clean Si₀.₅Ge₀.₅(100)-p(2×2) with buckled dimers, etch step CH2F2(g) → CH2F (on 1 Ge) + F (on 1 Si) (CH2F2 breaking its C-F bond), 1.22 nm² surface cell / rev-vdW-DF2//r2SCAN+rVV10 (remark: not checked against measurements; one random arrangement of the alloy) / adsorption energy before reaction (negative if bound): -0.23 eV / reaction energy (from the separated reactants to the product): -2.18 eV
H-Si(100) surface (2×1, 1 H on each dimer atom), etch step (*Si)2(*SiH)SiH + I(g) → (*Si)2(*SiH)Si• + HI(g) (I• taking H), 1.18 nm² surface cell / r2SCAN+rVV10 (remark: not checked against measurements; the gas has taken charge in one state, which semilocal DFT tends to put too low; without the halogen atom's spin-orbit coupling) / adsorption energy before reaction (negative if bound): -0.53 eV
β-Si₃N₄(0001) surface with 6.0 NH₂/nm² and 6.0 NH/nm², reaction Ga-N-H* + Ti(NMe2)4 → Ga-N-Ti(NMe2)3* + HNMe2 (next cycle's ligand exchange; following N-H* + GaMe3 → N-GaMe2* + CH4 and then N-GaMe2* + NH3 → N-GaMe(NH2)* + CH4 and then N-GaMe(NH2)* + NH3 → N-Ga(NH2)2* + CH4; the grafted Ga is bonded to one N and one NH2 of the surface), 1.50 nm² supercell / r2SCAN+rVV10 (remark: not checked against measurements) / adsorption energy before reaction (negative if bound): -0.94 eV / reaction energy (from the separated reactants to the separated products): -0.36 eV / reaction energy (from the separated reactants to the separated products, at the best site found): -0.60 eV / reaction energy (from the separated reactants to the adsorbed products, before desorption): -0.67 eV / desorption energy of the gaseous product: 0.31 eV
α-cristobalite SiO2(101) with 4.9 single silanols per nm², reaction Mg-O-H* + GaMe3 → Mg-O-GaMe2* + CH4 (next cycle's ligand exchange; following O-H* + MgCp2 → O-Mg(C5H5)* + CpH and then O-Mg(C5H5)* + H2O → O-Mg(OH)* + CpH; the grafted Mg is bonded to two O and one OH of the surface), 1.63 nm² cell / rev-vdW-DF2//r2SCAN+rVV10 (remark: not checked against measurements; the starting surface has a lower form) / adsorption energy before reaction (negative if bound): -1.05 eV / reaction energy (from the separated reactants to the separated products): -1.18 eV / reaction energy (from the separated reactants to the adsorbed products, before desorption): -1.25 eV / desorption energy of the gaseous product: 0.08 eV
otherwise clean InP(111)A with the 2×2 reconstruction, reaction H2(g) + Cl* → H* + HCl(g) (exchange with a surface group; the molecule's H atom bonds to the surface group's Cl atom, and the rest of the molecule stays on the surface) at a surface In atom, neighbouring P capped by H, 1.80 nm² simulation cell / rev-vdW-DF2//r2SCAN+rVV10 (remark: not checked against measurements; that state lies past the path's highest saddle) / adsorption energy before reaction (negative if bound): -0.08 eV
F-covered monoclinic ZrO₂(1̄11), 18.0 F atoms/nm², ligand transfer F* + AlCl(CH3)2 → Cl* + AlF(CH3)2, which hands Cl to a top Zr atom (originally bonded to 5 F and 3 O; already with 1 Cl in place of as many F), 1.33 nm² surface cell / r2SCAN+rVV10 (remark: not checked against measurements; the starting surface has a lower form; the surface is metastable, as it has a lower form) / adsorption energy before reaction (negative if bound): -1.44 eV / reaction energy (from the separated reactants to the adsorbed products, before desorption): -0.95 eV
otherwise clean GaAs(001) with the α variant of the centred 4×4 reconstruction, reaction AsH2C(CH3)3(g) + Cl* → AsHC(CH3)3* + HCl(g) (exchange with a surface group; the molecule's H atom bonds to the surface group's Cl atom, and the rest of the molecule stays on the surface) at a surface Ga atom, one neighbouring As carries H, the dimer sits mid-block, 1.28 nm² cell / rev-vdW-DF2//r2SCAN+rVV10 (remark: not checked against measurements) / adsorption energy before reaction (negative if bound): -0.91 eV / reaction energy (from the separated reactants to the separated products): 0.25 eV
TiN(111), with a full layer of NH in the places of the next N, etch step *NH + HF(g) → F (on 1 Ti) + *NH-H (HF splitting its H-F bond), 0.93 nm² surface cell / RPBE//r2SCAN+rVV10 (remark: not checked against measurements) / adsorption energy before reaction (negative if bound): -0.15 eV
H-covered Ge(001)-2×1, reaction SnCl4(g) + H* → SnCl3* + HCl(g) (exchange with a surface group; the two bonds swap partners) at a surface Sn atom next to Ge, 2.56 nm² cell / RPBE//r2SCAN+rVV10 (remark: not checked against measurements) / adsorption energy before reaction (negative if bound): 0.46 eV / reaction energy (from the separated reactants to the separated products): -0.24 eV / reaction energy (from the separated reactants to the adsorbed products, before desorption): -0.07 eV / desorption energy of the gaseous product: -0.17 eV
bare InAs(111)B surface in its (2×2) phase, reaction Ga(C2H5)3(g) → Ga(C2H5)2* + C2H5* (dissociative adsorption) at two atoms of one trimer (bare As and bare As), 1.92 nm² surface cell / rev-vdW-DF2//r2SCAN+rVV10 (remark: not checked against measurements) / adsorption energy before reaction (negative if bound): -0.79 eV / reaction energy (from the separated reactants to the product, at the best site found): -1.18 eV
pristine RuO₂(110) surface, reaction ZnEt2 → ZnEt* + Et* (dissociative adsorption), 1.18 nm² surface cell / rev-vdW-DF2//r2SCAN+rVV10 (remark: not checked against measurements; its electronic state is in doubt; r2SCAN+rVV10's magnetism here may be an artefact) / adsorption energy before reaction (negative if bound): -1.36 eV / reaction energy (from the separated reactants to the product): -2.13 eV / reaction energy (from the separated reactants to the product, at the best site found): -2.91 eV
H/InN(0001), reaction NH3(g) + H* → NH2* + H2(g) (exchange with a surface group; the molecule's H atom bonds to the surface group's H atom, and the rest of the molecule stays on the surface) at a surface In atom, H adatoms at 0.75 per surface atom, 1.30 nm² cell / r2SCAN+rVV10 (remark: not checked against measurements) / adsorption energy before reaction (negative if bound): -1.64 eV / reaction energy (from the separated reactants to the separated products): -0.53 eV / reaction energy (from the separated reactants to the adsorbed products, before desorption): -0.60 eV / desorption energy of the gaseous product: 0.07 eV
H-covered Ge(111) with one adatom bound to each topmost Ge, etch step (*Ge)2Ge(OH)2 + H2O(g) → (*Ge)Ge(OH)3 + *GeH (H2O breaking the Ge-Ge back bond; once the site has reacted with 1 H2O), 1.25 nm² surface cell / HSE06-D3(BJ)//r2SCAN+rVV10 with a ωB97M-V cluster correction (remark: not checked against measurements) / adsorption energy before reaction (negative if bound): -0.44 eV / reaction energy (from the separated reactants to the product): 0.14 eV
GaF₃(011̄2) slab at its fivefold-coordinated site, ligand transfer F* + AlCl3 → Cl* + AlFCl2, which hands Cl to a top Ga atom (originally bonded to 5 F), 2.01 nm² surface cell / RPBE//r2SCAN+rVV10 (remark: not checked against measurements) / adsorption energy before reaction (negative if bound): -0.62 eV
hydroxylated bixbyite In₂O₃(111) at a bridging-OH density of 3.4 nm⁻², reaction O-H* + ZrCl4 → O-ZrCl3* + HCl (first ligand exchange), 1.78 nm² supercell / rev-vdW-DF2//r2SCAN+rVV10 (remark: not checked against measurements; includes a rearrangement of the surface) / adsorption energy before reaction (negative if bound): -2.41 eV
clean (1̄11) facet of monoclinic HfO₂, reaction Zr(NMe2)4 → Zr(NMe2)3* + NMe2* (dissociative adsorption), 1.31 nm² surface cell / RPBE//r2SCAN+rVV10 (remark: not checked against measurements) / adsorption energy before reaction (negative if bound): -0.06 eV / reaction energy (from the separated reactants to the product, at the best site found): -0.49 eV
H-covered GaN(000-1), reaction CH3(g) + H* → CH4(g) (abstraction by a radical) at a surface N atom, H on three top atoms in four, 1.05 nm² cell / rev-vdW-DF2//r2SCAN+rVV10 (remark: not checked against measurements) / adsorption energy before reaction (negative if bound): -0.21 eV / reaction energy (from the separated reactants to the separated products): -0.08 eV / reaction energy (from the separated reactants to the adsorbed products, before desorption): -0.24 eV / desorption energy of the gaseous product: 0.16 eV
hydroxylated hexagonal La2O3(0001), with 10.0 OH per nm², reaction O-H* + HfCp(NMe2)3 → O-Hf(C5H5)(NMe2)2* + HNMe2 (first ligand exchange), 1.20 nm² supercell / HSE06-D3(BJ)//r2SCAN+rVV10 (remark: not checked against measurements; includes a rearrangement of the surface) / adsorption energy before reaction (negative if bound): -1.61 eV
ZnF₂(110) with a single extra ZnF₂ formula unit, ligand transfer F* + AlCl(CH3)2 → Cl* + AlF(CH3)2, which hands Cl to the added Zn atom (originally bonded to 5 F), 1.65 nm² surface cell / r2SCAN+rVV10 (remark: not checked against measurements) / adsorption energy before reaction (negative if bound): -2.45 eV / reaction energy (from the separated reactants to the adsorbed products, before desorption): -2.43 eV / reaction energy (from the separated reactants to the separated products, in the surface's lowest form found): -0.63 eV
HfF₄ (100), ligand transfer F* + SiBr4 → Br* + SiFBr3, which hands Br to a top Hf atom (originally bonded to 6 F), 1.52 nm² surface cell / rev-vdW-DF2//r2SCAN+rVV10 (remark: not checked against measurements) / adsorption energy before reaction (negative if bound): -0.38 eV / reaction energy (from the separated reactants to the adsorbed products, before desorption): -0.41 eV / reaction energy (from the separated reactants to the separated products, in the surface's lowest form found): -0.21 eV
hydroxylated α-Al₂O₃(0001) surface with 15.3 nm⁻² of bridging OH, reaction O-H* + SiMe(NMe2)3 → O-SiMe(NMe2)2* + HNMe2 (first ligand exchange), 1.37 nm² supercell / RPBE//r2SCAN+rVV10 (remark: not checked against measurements) / adsorption energy before reaction (negative if bound): 0.41 eV / reaction energy (from the separated reactants to the separated products): 0.66 eV / reaction energy (from the separated reactants to the separated products, at the best site found): 0.50 eV / reaction energy (from the separated reactants to the adsorbed products, before desorption): 0.84 eV / desorption energy of the gaseous product: -0.18 eV
bare GaAs(110), reaction Ga(CH3)3(g) → Ga(CH3)2* + CH3* (dissociative adsorption; Ga(CH3)2 goes to the N atom and CH3 to the Ga atom) at two bonded surface atoms (bare Ga and bare N), 1.35 nm² surface cell / rev-vdW-DF2//r2SCAN+rVV10 (remark: not checked against measurements; the adsorbed state is at another site) / adsorption energy before reaction (negative if bound): -0.75 eV
H-covered AlN(0001) surface with (2×2) periodicity and N adatoms, reaction H(g) + H* → H2(g) (abstraction by a radical) at a surface N adatom, 1.00 nm² surface cell / r2SCAN+rVV10 (remark: not checked against measurements) / adsorption energy before reaction (negative if bound): -0.04 eV / reaction energy (from the separated reactants to the separated products): 0.42 eV / reaction energy (from the separated reactants to the adsorbed products, before desorption): 0.38 eV / desorption energy of the gaseous product: 0.05 eV
β phase of the c(4×4) reconstruction of clean AlAs(001), reaction In(CH3)3(g) → In(CH3)2* + CH3* (dissociative adsorption) at the two atoms of one dimer (bare As and bare As), central dimer of the block, 1.28 nm² supercell / r2SCAN+rVV10 (remark: not checked against measurements) / adsorption energy before reaction (negative if bound): -0.61 eV / reaction energy (from the separated reactants to the product, at the best site found): -1.68 eV